Computed values

formula  space group  method  net spin moment [μB/atom]
trigonal MnVP₂  No. 164  DFT-r2SCAN  0.49